trigonal NbTaInC (P3̄m1)
functional: PBEsol
density of states within about 0.2 eV of the Fermi level: 0.417 states/eV per atom
shear modulus (Hill average): 109.9 GPa
Young's modulus (Hill average): 274.3 GPa
elastic constant C11: 322.5 GPa
elastic constant C12: 89.62 GPa
elastic constant C13: 126.1 GPa

hexagonal Nb₃AlN₂ (P6₃/mmc), -1% biaxial strain in the (0001) plane
functional: PBEsol
density of states within about 0.4 eV of the Fermi level: 0.572 states/eV per atom
energy relative to the unstrained cell: 3.300 meV/atom
mean in-plane stress, positive in tension: -3.934 GPa

C2HCl5 (P21/c)
functional: r²SCAN+D3(BJ)
formation energy: -0.3 eV/atom

tetragonal FePd₅Sb (P4/mmm), -2.25% uniaxial strain along [110]
functional: PBEsol
magnetic moment: 0.0 μB/atom

trigonal AuPd₅Sn₆ (P3̄m1)
functional: PET-OMat-S (machine-learned potential)
shear modulus (Hill average): 20.73 GPa
Young's modulus (Hill average): 57.94 GPa
elastic constant C11: 104.0 GPa
elastic constant C12: 84.89 GPa
elastic constant C13: 87.11 GPa
elastic constant C33: 129.6 GPa

Pd6AuCu2Sn3 (Pmmm), -1.5% biaxial strain in the (010) plane
functional: SevenNet-0 (machine-learned potential)
volume: 16 Å³/atom

36H-carborundum, -2.25% biaxial strain in the (0001) plane
functional: CHGNet 0.3.0 (machine-learned potential)
energy relative to the unstrained cell: 11.78 meV/atom
mean in-plane stress, positive in tension: -8.707 GPa

rhombohedral Al₅N₃PSb (R3m), on the lattice of Al5N3PAs
functional: HSE06
theoretical band gap: 0.0 eV

monoclinic CuAgSbO₃ (Pc)
functional: PBEsol
electron effective mass: 1.68 m_e

tetragonal Pb₄CdSeTe₄ (I4/mmm)
functional: PBEsol
formation energy: -0.4 eV/atom

tetragonal Na₂InAlS₄ (I4̄)
functional: PBEsol
electron effective mass: 0.30 m_e

trigonal Ir₂Rh₃Ag (P3m1)
functional: PET-OMat-S (machine-learned potential)
elastic constant C44: 52.10 GPa
Poisson's ratio (Hill average): 0.329
longitudinal speed of sound in a polycrystal: 4.731 km/s
transverse speed of sound in a polycrystal: 2.389 km/s
elastic Debye temperature: 324.8 K

ScAgV2O7 (C2), -1.6% uniaxial strain along [100]
functional: PBEsol
energy relative to the unstrained cell: 0.874 meV/atom
uniaxial stress, positive in tension: -1.195 GPa

triclinic Sc₂Si₄O₁₁ (P1̄)
functional: r²SCAN+rVV10
remark: doubtful
hole mass (harmonic mean over directions): 5.608 m_e

monoclinic Mn₃Fe₉NiPt₂ (Cm)
functional: r2SCAN
remark: doubtful
volume: 13 Å³/atom

cubic NaPbCoH₆ (F4̄3m)
functional: vdW-DF-C09
formation energy: -0.1 eV/atom